Calculated properties

| Formula | Space group | Case | Functional | Result |
|---|---|---|---|---|
| Fr₂AgBiCl₆ | Fm3̄m, cubic | Mg at the Bi position, 1 in every 4 substituted | r²SCAN | lattice constant a 10.71 Å; change in volume per atom -3.947 % |
| WAlO₄ | C2/m, monoclinic | Sb at the Al position, 1 in every 8 substituted | r²SCAN | lattice constant a 9.239 Å; lattice constant b 5.764 Å; lattice constant c 4.614 Å; mean distance from the doped site to its 6 nearest neighbours 2.147 Å; change in volume per atom 3.334 % |
| TiMoC | R3m, rhombohedral | - | r²SCAN | lattice constant a 3.037 Å; lattice constant c 14.30 Å; density 6.797 g/cm³; mean distance to the nearest neighbour 2.103 Å; shortest distance between two atoms 2.102 Å |
| RuRhPt2Al4 | P4mm | - | r²SCAN | lattice constant a 3.074 Å; lattice constant c 11.66 Å |
| V₄AgGaC₂ | P6̄m2, hexagonal | N at the C position, 1 in every 8 substituted | r²SCAN | lattice constant a 2.914 Å; lattice constant c 13.17 Å; mean distance from the doped site to its 6 nearest neighbours 1.989 Å; change in volume per atom -0.230 % |
| V₃C | Cmcm, orthorhombic | - | r²SCAN | lattice constant a 2.979 Å; lattice constant b 8.471 Å; lattice constant c 6.799 Å; density 6.382 g/cm³; mean distance to the nearest neighbour 2.182 Å; shortest distance between two atoms 2.135 Å |
| Ti₆HfCN₆ | R3m, rhombohedral | O at the N position (site 6 of 6), 4.17% O doping | r²SCAN | lattice constant a 3.045 Å; lattice constant c 51.88 Å; mean distance from the doped site to its 6 nearest neighbours 2.213 Å; change in volume per atom 0.148 % |
| Zr₃TiN₄ | P1̄, triclinic | - | r²SCAN | lattice constant a 3.191 Å; lattice constant b 5.516 Å; lattice constant c 5.528 Å |